{"formula": "amorphous In-Ga-Zn-O (In:Ga:Zn = 1:3:2)", "case": "Zn atom (bonded to 3 O and 1 H; to 4 O without the defect; 1.91 Å from the defect) at an O vacancy holding one H (charge +1; as H on metal; the missing O was bonded to 1 In, 1 Ga and 2 Zn; nearest metals Ga at 1.7 Å, Zn at 2.1 Å, Zn at 2.3 Å, In at 2.8 Å and Ga at 3.5 Å)", "xc": "LAK on r2SCAN geometries", "remark": "such values missed their lab check; a learned potential made the glass", "quadrupole coupling C_Q of ⁶⁷Zn [MHz]": 40.6}
{"formula": "gas-phase DEA channel SiOF(OH) + e⁻ → SiOF⁻ + OH", "xc": "r2SCAN-D4//ωB97X-D3(BJ)", "remark": "not checked against measurements", "thermochemical threshold energy at 0 K [eV]": 2.43}
{"formula": "orthorhombic Sb2Se3", "sg": "Pnma", "case": "C on Sb's site, on the 4c site with 5 Se neighbours at a mean 2.84 Å", "xc": "HSE06", "remark": "not checked against measurements", "highest stable charge [e]": 1, "lowest stable charge [e]": -1}
{"formula": "hydroxylated (-111) surface of monoclinic HfO2 with 2.3 terminal and 2.3 bridging OH groups per nm²", "case": "C atom (in C8H11O2Si; bonded to 3 H and O; one of 2 alike) of the adsorbed product of the step O-H* + SiPh(OMe)3 → O-SiPh(OMe)2* + MeOH, coverage 0.76 per nm²", "xc": "HSE06 ΔSCF on r2SCAN+rVV10 geometries", "remark": "not checked against measurements; the product may have lower forms", "core-level C 1s binding-energy shift (relative to C bonded to 3 H and O in gaseous SiPh(OMe)3) [eV]": -1.16}
{"formula": "bare TiN(100)", "case": "bis(tert-butylimido)bis(dimethylamido)molybdenum adsorbed on a full inhibitor layer of butanal (bound by butanal → C4H7O* + ½ H2; 5.6 per nm²), 1.78 nm² cell", "xc": "transition-state theory on optB88-vdW//r2SCAN+rVV10", "remark": "not checked against measurements; its electronic state is in doubt; with estimated vibrations", "log10 of the rate constant of molecular desorption in s⁻¹ (150 °C)": 9.1, "log10 of the rate constant of molecular desorption in s⁻¹ (250 °C)": 11.1, "log10 of the rate constant of molecular desorption in s⁻¹ (350 °C)": 12.5}
{"formula": "Ge", "sg": "Fd-3m", "case": "Pb on Ge's site at the intrinsic stacking fault on (111), charge 0, relative to its site in the bulk", "xc": "HSE06 on r2SCAN geometries (VASP)", "remark": "not checked against measurements", "site energy (0.4 Å from the fault's middle, in hexagonal stacking) [eV]": -0.050, "site energy (2.9 Å from the fault's middle, in hexagonal stacking) [eV]": -0.039}
{"formula": "amorphous In-Ga-Zn oxide (In:Ga:Zn = 1:3:6)", "case": "Ga atom (neighbours O at 1.84, 1.87 and 1.91 Å; H at 1.57 Å; nearest metal Ga at 2.98 Å; 1.57 Å from the defect) at interstitial H (charge -1; as H on metal; nearest metals Ga at 1.6 Å, In at 2.4 Å, Zn at 2.9 Å, Ga at 2.9 Å and Ga at 3.0 Å)", "xc": "r2SCAN ΔSCF", "remark": "not checked against measurements; a learned potential made the glass; usually not the lowest form at this charge; without the cell's charged background, about 0.2 eV higher per unit of positive charge", "core-level Ga 2p binding-energy shift (relative to its element's mean in the defect-free film) [eV]": 0.19}
{"formula": "the gas-phase ion-pair formation e⁻ + ZnEt(NMe2) → ZnEt⁺ + NMe2⁻ + e⁻", "xc": "ωB97M-V//ωB97X-D3(BJ)", "remark": "not checked against measurements", "thermochemical threshold energy at 0 K [eV]": 9.41}
{"formula": "hydrogen at the (20-21)[1-210] symmetric tilt grain boundary in hcp ruthenium", "case": "one solute atom per 0.72 nm²", "xc": "PBEsol", "remark": "the same calculation in r2SCAN missed its lab check", "segregation energy from an interstitial site in bulk Ru (negative if bound) (most stable site) [eV]": -0.27}
{"formula": "splitting of Zn(OH)(H2O)2-OGa(OH)2(H2O) at the Zn-O linkage by aqueous H3PO4 etchant (cluster model for IGZO, ITO and other In, Ga, Zn or Sn oxides)", "case": "3 further explicit waters, etchant at 1 mol/L, a path on which the metal first binds the new group", "xc": "ωB97M-V/SMD//B3LYP-D4", "remark": "this method missed its lab check; the metal has fewer neighbors than in many solids, so may react far more easily than its film; the metal may hold too few waters; ωB97M-V's barriers on metals are below measured ones; forms with a further bridge, which can be much lower, were left out", "gas-phase electronic part of the Gibbs energy barrier at 25 °C [kJ/mol]": 36.4, "continuum solvation part of the Gibbs energy barrier at 25 °C [kJ/mol]": -9.6, "zero-point part of the Gibbs energy barrier at 25 °C [kJ/mol]": -6.6, "thermal enthalpy part of the Gibbs energy barrier at 25 °C [kJ/mol]": -1.6, "entropic (-TΔS) part of the Gibbs energy barrier at 25 °C [kJ/mol]": 1.3}
{"formula": "gas-phase dissociative ionization e⁻ + AlMe(nPr) → AlMe + nPr⁺ (rearranged) + 2 e⁻", "xc": "CCSD(T)//ωB97X-D3(BJ)", "remark": "not checked against measurements", "thermochemical threshold energy at 0 K [eV]": 8.90}
{"formula": "gaseous AlOCl2", "case": "name: dichlorooxoaluminium", "xc": "binary-encounter-Bethe (BEB) theory on Hartree-Fock orbitals with an ωB97M-V threshold", "remark": "not checked against measurements", "electron-impact ionization rate coefficient (Maxwellian electrons, kT = 2 eV) [m³/s]": 9.3e-17, "electron-impact ionization rate coefficient (Maxwellian electrons, kT = 3 eV) [m³/s]": 1.1e-15, "electron-impact ionization rate coefficient (Maxwellian electrons, kT = 5 eV) [m³/s]": 9.6e-15, "electron-impact ionization rate coefficient (Maxwellian electrons, kT = 10 eV) [m³/s]": 5.8e-14}
{"formula": "N on O's site in amorphous In-Zn oxide (In:Zn = 2:1)", "case": "mean over 3 sites with 3 In around the replaced O", "xc": "HSE06", "remark": "a learned potential made the glass; not checked against measurements, and a related check on crystals missed; the RPA puts such levels lower in energy", "transition level below conduction band (+1/-1) [eV]": 0.33}
{"formula": "sulfur at the (110) twist boundary (Σ3) of bcc molybdenum", "case": "substituting for Mo, 1.19 solute atoms per nm²", "xc": "r2SCAN + Landauer transport", "remark": "this method missed its lab check on pure metals' clean boundaries; may not be converged", "specific resistance added to the clean boundary's [fΩ m²]": 0.191, "specific resistance [fΩ m²]": 0.951, "mean electron reflection probability [%]": 52.4, "Landauer conductance per area [×10¹⁵ S/m²]": 0.5506}
{"formula": "monoclinic ZrO2", "case": "Al-H pair (Al_Zr–H_i), charge -2", "xc": "r2SCAN", "Bader charge of O (one atom 0.4 Å from the defect's centre) [e]": -1.43, "Bader charge of Zr (one atom 1.9 Å from the defect's centre) [e]": 2.57, "Bader charge of Zr (one atom 2.2 Å from the defect's centre) [e]": 2.62, "Bader charge of O (one atom 2.3 Å from the defect's centre) [e]": -1.43, "Bader charge of Zr (one atom 2.4 Å from the defect's centre) [e]": 2.61, "Bader charge of O (one atom 2.4 Å from the defect's centre) [e]": -1.29}
{"formula": "Si dangling-bond defect with one Si-O and two Si-Si back bonds near the interface between the HfO2/SiO2 gate dielectric and Si(001) (model 2)", "case": "0.6 Å into the Si from interface 4, the lower (001) face of Si against SiO2, Fermi level at the VBM of Si, against H2 molecules", "xc": "HSE06", "remark": "one site in one model; not checked against measurements", "formation energy from the H-passivated site (charge +1) [eV]": 1.18, "formation energy from the H-passivated site (charge 0) [eV]": 1.38, "formation energy from the H-passivated site (charge -1) [eV]": 2.51}